First-principles data

Calculations on magnesium substituting for hafnium in monoclinic hafnium oxide (μ_tot(q = 0) = 0 μB, μ_tot(q = -1) = 1 μB) with HSE06 (remark: one charge is never the lowest (negative U); such values missed their lab check) yield a relaxation energy (charge -1, from the geometry of charge 0) of 4.12 eV. With LAK on r2SCAN geometries, we obtain for an O atom (bonded to 2 In and 1 Ga; 2.86 Å from the defect) at an O vacancy (charge 0; the missing O was bonded to 2 In, 1 Ga and 1 Zn; nearest metals Ga at 1.7 Å, In at 2.0 Å, In at 2.2 Å, Zn at 2.2 Å and Zn at 3.1 Å) in amorphous phase of In-Ga-Zn-O with 2:1:1 cation stoichiometry (remark: such values missed their lab check; a learned potential made the glass; it may ionize in a larger cell) a quadrupole coupling C_Q of ¹⁷O of 3.07 MHz. Calculations on germanium-doped tetragonal-phase Hf₀.₅Zr₀.₅O₂ (P42/nmc), doping level 6.25% of cation sites (epitaxial constraint: polar phase (001), biaxial strain -2%, orientation of lowest energy for this phase, 1 SQS, Hf₁₅Zr₁₅Ge₂O₆₄) with r2SCAN+rVV10 yield a density of 8.336 g/cm³ and an effective polar phonon frequency of 228 cm-1. Calculations on the reaction CFO* → CF* + O* on Ir(111) with optB88-vdW//rev-vdW-DF2 (remark: not checked against measurements) yield a reaction energy (each species adsorbed separately) of 0.07 eV. Calculations on a coherently strained Ir film on a WS₂ monolayer with r2SCAN+rVV10 (remark: this method missed its lab check on wetting) yield an energy per atom to add monolayer 1 from the unstrained bulk metal (negative if it wets) of 3.13 eV, an energy per atom to add monolayer 2 from the unstrained bulk metal of 0.74 eV, an energy per atom to add monolayer 3 from the unstrained bulk metal of 0.71 eV, a change in surface energy from the first monolayer, against the bulk metal of 5.76 J/m² and a binding energy per atom of the first monolayer against free atoms (positive if bound) of 4.45 eV. With ωB97M-V/SMD//B3LYP-D4, we obtain for the first transition state in the aqueous cleavage of the Si-N bond of Si(NH2)2(OH)-NHSiH3 (a cluster model of silicon nitride) by acid hydrolysis with H3O⁺ (3 further explicit waters, etchant at 1 mol/L, associative path; at this point: Si-O forms) a Si-N Wiberg bond order (bond to the leaving group) of 0.79, an intrinsic atomic orbital charge on the central Si of 1.80 e, an intrinsic atomic orbital charge on the leaving N of -1.20 e and a Si-O Wiberg bond order (forming bond) of 0.16. With r²SCAN, we obtain for polar orthorhombic (Pca21) ZrO2 with Nb on 12.5% of the cation sites and compensating vacancies on 3.12% of the cation sites (stress-free, one quasi-random Zr27Nb4O64 cell) (remark: not checked against measurements) a mean optical permittivity of 5.14. With HSE06 on r2SCAN geometries, we obtain for an O atom (bonded to 2 In and 2 Zn; 3.94 Å from the defect) at an O vacancy holding one H (charge -1; as H on metal; the missing O was bonded to 2 In and 2 Zn; nearest metals Zn at 2.1 Å, In at 2.2 Å, In at 2.3 Å, Zn at 2.3 Å and Ga at 3.4 Å) in low-density amorphous InGaZnO₄ (5.24 g/cm³) (remark: such values missed their lab check; a learned potential made the glass; it may ionize in a larger cell; metals trap two of the electrons, and in HSE06 such forms are almost never as stable as charge +1) a quadrupole coupling C_Q of ¹⁷O of 4.91 MHz. With HSE06, we obtain for one N atom replacing one O atom in amorphous In-Ga-Zn oxide (In:Ga:Zn atomic ratio 2:1:2) (original O-site coordination: Ga, Zn and In at 1.80, 1.96 and 2.10 Å, respectively) (remark: a learned potential made the glass; not checked against measurements, and a related check on crystals missed; one site in one model) a transition level above valence band (+1/-1) of 1.41 eV. Calculations on HfCl4 adsorbed on a full inhibitor layer of pyridine (bound by pyridine → C5H4N* + ½ H2; 4.5 per nm²) on bare (100) face of TiN (cell footprint 1.78 nm²) with rev-vdW-DF2//r2SCAN+rVV10 (remark: not checked against measurements) yield a molecular adsorption energy (negative if bound) of -0.33 eV. Calculations on the gas-phase dissociative electron attachment e⁻ + GeMe3Et → GeMe2Et⁻ + CH3 with r2SCAN-D4//ωB97X-D3(BJ) (remark: not checked against measurements) yield a thermochemical threshold energy at 0 K of 1.99 eV. Calculations on the reaction BHOH* → BOH* + H* on Ru(0001) with r2SCAN+rVV10//rev-vdW-DF2 (remark: not checked against measurements; a bond is so stretched that an adsorbate may be little more than its pieces) yield a reaction energy (each species adsorbed separately) of -0.18 eV. With rev-vdW-DF2, we obtain for a single Pd adatom on α-cristobalite SiO2(101) with 4.9 single silanols per nm² (unreacted adsorbed state) (remark: the same calculation in r2SCAN+rVV10 missed its lab check) a binding energy against the free atom (positive if bound) of 1.15 eV. Calculations on an O atom (bonded to 4 Zn; 3.01 Å from the defect) at an O vacancy holding one H (charge +1; as H on metal; the missing O was bonded to 1 In and 3 Zn; nearest metals Zn at 1.7 Å, In at 2.2 Å, Zn at 2.4 Å, Zn at 2.5 Å and In at 3.3 Å) in amorphous In-Zn oxide (In:Zn = 1:1) with r²SCAN (remark: not checked against measurements; a learned potential made the glass; without the cell's charged background, about 0.2 eV higher per unit of positive charge; with the core hole its sign may differ) yield an initial-state O 1s binding-energy shift (relative to its element's mean in the defect-free film) of 0.26 eV and an initial-state O 1s binding-energy shift (relative to the same atom without the defect) of -0.06 eV. Calculations on the gas-phase reaction Ti(C5Me5)(OiPr)3 → Ti(C5Me5)H(OiPr)2 + Me2CO with PBE0-D3(BJ) yield a magnitude of the transition state's imaginary frequency of 248 cm-1, a C-H distance in the transition state (breaking bond) of 1.855 Å, a Ti-O distance in the transition state (breaking bond) of 2.614 Å and a Ti-H distance in the transition state (forming bond) of 1.763 Å. With transition-state theory on ωB97M-V//r2SCAN+rVV10, we obtain for N,N-dimethylaniline adsorbed on amorphous Al2O3 with 7.2 OH per nm² (1.11 nm² cell, gas at 10 Pa) (remark: not checked against measurements; one patch of a glass that a learned potential made; the slab has a lower form) a log10 of the equilibrium fractional coverage by the intact molecule, ignoring reactions (250 °C) of -1.2. With r2SCAN+rVV10, we obtain for a vacuum-separated Hf₀.₅Zr₀.₅O₂ (001) slab containing 6 cation planes and constructed from the non-centrosymmetric orthorhombic structure (space group Pca2_1) (polar axis c, Hf and Zr in alternate planes, 1×2 cell, with 2 × (OH⁻ added on the positive face and H⁺ added on the negative face), doped with 2 La for Hf and 1 O vacancy per 53 Å² cell, dopants in the outermost cation layer at the polarization's negative face) (remark: not checked against measurements; sensitive to the arrangement of H; the k-mesh can miss a band edge) an ionisation energy (polarization's positive face) of 6.58 eV, an ionisation energy (polarization's negative face) of 5.27 eV, an electron affinity (polarization's positive face) of 2.65 eV, an electron affinity (polarization's negative face) of 1.34 eV and a theoretical band gap (counting any surface states) of 3.93 eV. Calculations on a Zn atom (neighbours O at 1.91, 1.98, 1.99 and 2.00 Å; nearest metal In at 2.99 Å; 2.2 Å from the defect) at an O vacancy (charge +1; the missing O was bonded to 2 Ga and 1 Zn; nearest metals Ga at 1.8 Å, Ga at 1.9 Å, Zn at 2.2 Å, Zn at 3.6 Å and Zn at 3.7 Å) in amorphous phase of In-Ga-Zn-O with 1:4:1 cation stoichiometry with LAK on r2SCAN geometries (remark: not checked against measurements; a learned potential made the glass; the isotropic part lacks core polarization; this form is never the stable one in HSE06) yield an isotropic ⁶⁷Zn hyperfine coupling of -8.7 MHz, a principal ⁶⁷Zn hyperfine value (smallest in size) of -7.5 MHz, a principal ⁶⁷Zn hyperfine value (middle in size) of -7.8 MHz and a principal ⁶⁷Zn hyperfine value (largest in size) of -10.8 MHz. Calculations on a C atom (in CH3Ga; bonded to 3 H and Ga) of reacted GaMe3 (split into CH3Ga (on Mo) and 2 × CH3 (on Mo)) on bare Mo(110) slab (coverage 0.89 × 10¹⁴ cm⁻²) with RPBE ΔSCF on r2SCAN+rVV10 geometries (remark: its lab check passed, but had no case like this; other products may be lower) yield a core-level C 1s binding energy (from the Fermi level, calibrated to one measured line) of 283.70 eV. With r2SCAN+rVV10//rev-vdW-DF2, we obtain for N(CH₃)₃ on Al-terminated Al₃Ti(110) (remark: the same calculation in rev-vdW-DF2 missed its lab check on binding energies) a harmonic free energy of adsorption at 10 Pa (200 °C) of 0.15 eV, a harmonic free energy of adsorption at 10 Pa (300 °C) of 0.40 eV and a harmonic free energy of adsorption at 10 Pa (400 °C) of 0.65 eV. Calculations on the CF₃⁻ + GeH fragmentation channel in DEA to gaseous GeH(CF₃) with r2SCAN-D4//ωB97X-D3(BJ) (remark: not checked against measurements) yield a thermochemical threshold energy at 0 K of 1.00 eV. Calculations on polar orthorhombic (Pca21) ZrO2 with S on 3.12% of the anion sites (Zr₃₂O₆₂S₂ supercell, zero stress) with GGA-PBEsol (remark: not checked against measurements) yield a mean optical permittivity of 5.79. Calculations on the aqueous cleavage of the B-N bond of B(OH)2-NHBH2 (a cluster model of boron nitride) by HF (3 additional explicit water molecules, 1 M etchant, associative mechanism) with r2SCAN-D4/SMD//B3LYP-D4 (remark: this method missed its lab check; the change with temperature is unreliable) yield a log10 of the Eyring rate per bond in s⁻¹ (80 °C, 1 mol/L of etchant) of 2.9. Calculations on gaseous MoCpMe⁻ (doublet, anion of: (cyclopentadienyl)(methyl)molybdenum) with ωB97X-D3(BJ) yield a shortest Mo-C distance (center to ligand) of 2.018 Å, a longest Mo-C distance (center to ligand) of 2.386 Å and a C-Mo-Cp angle of 170 degrees.